Simulation summary

a free-standing (-101) film of 8 cation layers cut from monoclinic (P21/c) HfO2 (with 1 × (O replaced by 2 Cl) on each face per 35 Å² cell) was studied in r²SCAN+rVV10 (remark: not checked against measurements), where its mean nearest-neighbor cation–anion distance in cation layer 1 from the surface (two-face average) equals 2.176 angstrom, its mean nearest-neighbor cation–anion distance in cation layer 2 from the surface (two-face average) equals 2.125 angstrom, its mean nearest-neighbor cation–anion distance in cation layer 3 from the surface (two-face average) equals 2.125 angstrom and its mean nearest-neighbor cation–anion distance in cation layer 4 from the surface (two-face average) equals 2.125 angstrom.